NdGaO3 (Pnma) / Meep, on r2SCAN with the gap of HSE06 / 193 nm extinction ratio as a wire-grid polarizer 5.8 dB / wire-grid polarizer transmittance at 193 nm 62 %
monoclinic Ge1 O5 Pb3 (P2_1, No. 4), gap: own, wavelength: 193, period: 100, width: 30, height: 150 / Meep, on r2SCAN+rVV10 / 193 nm extinction ratio as a wire-grid polarizer 31.7 dB / wire-grid polarizer transmittance at 193 nm 28 %
tetragonal Bi2 Cd1 Sr1 (I4/mmm, No. 139) / Meep, on r2SCAN+rVV10 / 193 nm extinction ratio as a wire-grid polarizer 8.0 dB / wire-grid polarizer transmittance at 193 nm 25 %
TiZn4 (Imma) / Meep, on r2SCAN / 193 nm extinction ratio as a wire-grid polarizer 11.2 dB / wire-grid polarizer transmittance at 193 nm 31 %
rhombohedral Ir1 O6 Sc3 (R-3, No. 148) / Meep, on r2SCAN with the gap of HSE06 / 193 nm extinction ratio as a wire-grid polarizer 5.5 dB / wire-grid polarizer transmittance at 193 nm 63 %
tetragonal Ca2 Ga7 Ge1 (P-4m2, No. 115) / Meep, on r2SCAN / 193 nm extinction ratio as a wire-grid polarizer 9.5 dB / wire-grid polarizer transmittance at 193 nm 29 %
cubic Cu2 O1 Ti3 (P4_132, No. 213) / Meep, on r2SCAN+rVV10 / 193 nm extinction ratio as a wire-grid polarizer 11.8 dB / wire-grid polarizer transmittance at 193 nm 26 %
tetragonal Ac1 In2 Ir2 (P4/nmm, No. 129) / Meep, on r2SCAN+rVV10 / 193 nm extinction ratio as a wire-grid polarizer 24.8 dB / wire-grid polarizer transmittance at 193 nm 28 %
orthorhombic Bi2 In6 Mn1 (Amm2, No. 38), gap: HSE06, wavelength: 193, period: 100, width: 30, height: 150 / Meep, on r2SCAN / 193 nm extinction ratio as a wire-grid polarizer 3.8 dB / wire-grid polarizer transmittance at 193 nm 27 %
hexagonal Al3 Hf2 Ru1 (P6_3/mmc, No. 194), gap: HSE06, wavelength: 193, period: 100, width: 30, height: 150 / Meep, on r2SCAN / 193 nm extinction ratio as a wire-grid polarizer 26.1 dB / wire-grid polarizer transmittance at 193 nm 30 %
γ-Ga (Cmcm) / Meep, on r2SCAN / 193 nm extinction ratio as a wire-grid polarizer 3.5 dB / wire-grid polarizer transmittance at 193 nm 26 %
monoclinic Cu1 F4 Pd1 (C2/m, No. 12), gap: G0W0, wavelength: 193, period: 100, width: 30, height: 150 / Meep, on r2SCAN with the gap of VASP's G0W0@r2SCAN / 193 nm extinction ratio as a wire-grid polarizer 3.6 dB / wire-grid polarizer transmittance at 193 nm 73 %